Computed values

A sheet of monoclinic PtSe6V2 (#12) (1 layer) was studied in PET-OMat-S (machine-learned potential) (remark: doubtful: it includes the strain energy of another functional's geometry), where its ΔE_f equals -0.56 eV/atom. tetragonal As2Ga4NSb (#121) was studied in r²SCAN+D3(BJ)-ATM, where its ΔE_f equals -0.30 eV/atom.